Computed values

| Compound | Space group | Case | Theory | Remark | Surface energy [J/m2] |
|---|---|---|---|---|---|
| 3R-ScAgO$_{2}$(01$\bar{1}$2) slab | - | - | r2SCAN meta-GGA | - | 0.85 |
| monoclinic N2O4 | P21/c | (001) surface | r2SCAN+rVV10 | - | 0.15 |
| GaCdCuS$_{3}$(100) slab | Cm | - | r2SCAN meta-GGA | may be polar | 0.59 |
| ordered Zr$_{0.75}$Ti$_{0.25}$O$_{2}$(001) slab | P1 | - | r2SCAN meta-GGA | - | 1.23 |